formula	space group	system	method	remark	result
Sn2Pb4C3Ge3	P3m1, No. 156	-	SCAN	-	average DOS within approximately ±0.4 eV of the Fermi level 0.305 states/eV per atom
SnTe5	Cmcm	-	optB88-vdW	doubtful	average DOS within approximately ±0.4 eV of the Fermi level 0.548 states/eV per atom
Ge6SiC5	Cm, No. 8	at 8 GPa	DFT (r2SCAN)	-	average DOS within approximately ±0.4 eV of the Fermi level 0.167 states/eV per atom
RhCo	P4/mmm	-	DFT-PBEsol	-	average DOS within approximately ±0.4 eV of the Fermi level 1.589 states/eV per atom; spin polarization near the Fermi level -13.73 %; max. atomic spin moment ms 1.715 μ_B
Fe3S4	Fd-3m, No. 227	-	DFT (LDA)	-	average DOS within approximately ±0.4 eV of the Fermi level 1.015 states/eV per atom; spin polarization near the Fermi level -32.12 %; max. atomic spin moment ms 1.201 μ_B
Co2Ni2SnSi7	Fmm2, No. 42	-	DFT (r2SCAN)	-	average DOS within approximately ±0.4 eV of the Fermi level 0.192 states/eV per atom
Hf3Co2Si3	Cmcm, No. 63	-1% biaxial strain in the (001) plane	DFT-PBE	-	average DOS within approximately ±0.4 eV of the Fermi level 0.710 states/eV per atom; E_strained − E_unstrained 3.671 meV per atom; average of the two in-plane principal stresses (tension taken as positive) -3.736 GPa
NbPt2Si3	Pmc2_1, No. 26	-	DFT (r2SCAN)	-	average DOS within approximately ±0.4 eV of the Fermi level 0.279 states/eV per atom
Ti2WMoTe8	P-6m2, No. 187	-0.8% uniaxial strain along [1-100]	optB88-vdW	-	average DOS within approximately ±0.4 eV of the Fermi level 0.418 states/eV per atom
Hf5CuSn3	P6_3/mcm, No. 193	-	DFT-PBEsol	-	average DOS within approximately ±0.4 eV of the Fermi level 0.705 states/eV per atom
V2WMoSe8	P-6m2	on the lattice of V2WMoS8	rev-vdW-DF2	-	average DOS within approximately ±0.4 eV of the Fermi level 0.400 states/eV per atom; spin polarization near the Fermi level -6.49 %; max. atomic spin moment ms 0.387 μ_B
HfW5N6	P-6m2, No. 187	-	DFT (r2SCAN)	-	average DOS within approximately ±0.4 eV of the Fermi level 0.492 states/eV per atom
ZrWSn2Se4S4	C2/m, No. 12	-0.75% biaxial strain in the (100) plane	DFT (r2SCAN)	doubtful: the average over energy may be far from the value at the Fermi level itself, and can even change the other way	average DOS within approximately ±0.4 eV of the Fermi level 0.397 states/eV per atom
MoReS4	C2/m	+2% uniaxial strain along [001]	r²SCAN+D3(BJ)	-	average DOS within approximately ±0.4 eV of the Fermi level 0.404 states/eV per atom; E_strained − E_unstrained 3.122 meV per atom; uniaxial stress (tension positive) 2.738 GPa
HfNbIr2O8	C2/m, No. 12	-1% uniaxial strain along [001]	DFT-PBEsol	-	average DOS within approximately ±0.4 eV of the Fermi level 0.308 states/eV per atom; E_strained − E_unstrained 0.151 meV per atom; uniaxial stress (tension positive) -0.621 GPa
Ta4Ru2C3N3	P-62m, No. 189	+3% biaxial strain in the (10-10) plane, other dimensions held	DFT-PBE	doubtful	average DOS within approximately ±0.4 eV of the Fermi level 0.574 states/eV per atom
MoCoB	Pnma, No. 62	-0.5% biaxial strain in the (010) plane	LAK	-	average DOS within approximately ±0.4 eV of the Fermi level 0.460 states/eV per atom
Si3C2Ge	Cm	-2.4% biaxial strain in the (001) plane, other dimensions held	DFT-PBE	-	average DOS within approximately ±0.4 eV of the Fermi level 0.143 states/eV per atom
Ti4SSe5Te2	Pm, No. 6	-	DFT (LDA)	-	average DOS within approximately ±0.4 eV of the Fermi level 0.610 states/eV per atom
HfTi2C3	C2/m, No. 12	-	DFT-PBEsol	-	average DOS within approximately ±0.4 eV of the Fermi level 0.162 states/eV per atom
WTi3O8	Cmmm, No. 65	-	RPBE	-	average DOS within approximately ±0.4 eV of the Fermi level 0.528 states/eV per atom
Hf4Co7Ge6	Im-3m, No. 229	+1.2% biaxial strain in the (110) plane	DFT-PBE	doubtful: the average over energy may be far from the value at the Fermi level itself, and can even change the other way	average DOS within approximately ±0.4 eV of the Fermi level 0.460 states/eV per atom
Ni4GeSi3	Cmc2_1, No. 36	-	DFT-PBE	-	average DOS within approximately ±0.4 eV of the Fermi level 0.299 states/eV per atom
VAl5	R-3c, No. 167	+2% biaxial strain in the (0001) plane	DFT-PBEsol	-	average DOS within approximately ±0.4 eV of the Fermi level 0.377 states/eV per atom
Ta3WO8	Cmmm, No. 65	-	DFT (r2SCAN)	-	average DOS within approximately ±0.4 eV of the Fermi level 0.395 states/eV per atom
MnNi2Si	P4_2/mmc, No. 131	-	PW91	not the ground state; doubtful: the average over energy may be far from the value at the Fermi level itself, and can even change the other way	average DOS within approximately ±0.4 eV of the Fermi level 0.697 states/eV per atom
Ta5Ti2Ru7	P4/mmm, No. 123	+1.5% biaxial strain in the (001) plane, other dimensions held	DFT-PBEsol	-	average DOS within approximately ±0.4 eV of the Fermi level 0.873 states/eV per atom; E_strained − E_unstrained 10.87 meV per atom; average of the two in-plane principal stresses (tension taken as positive) 7.823 GPa
Pd4Au3Ag2Sn3	P-3m1, No. 164	+1.2% biaxial strain in the (11-20) plane	rev-vdW-DF2	-	average DOS within approximately ±0.4 eV of the Fermi level 0.410 states/eV per atom
PtCu3Al8	C222, No. 21	-3% biaxial strain in the (100) plane	DFT-PBEsol	-	average DOS within approximately ±0.4 eV of the Fermi level 0.392 states/eV per atom; average of the two in-plane principal stresses (tension taken as positive) -6.914 GPa
Te2SO9	Cmmm	at 16 GPa	DFT (r2SCAN)	-	average DOS within approximately ±0.4 eV of the Fermi level 0.091 states/eV per atom
Sn2Si6C5Ge3	P3m1, No. 156	+4.5% shear strain between [1-100] and [0001]	vdW-DF-cx	-	average DOS within approximately ±0.4 eV of the Fermi level 0.163 states/eV per atom
NaPb5	P-42_1m, No. 113	-	WC	-	average DOS within approximately ±0.4 eV of the Fermi level 0.411 states/eV per atom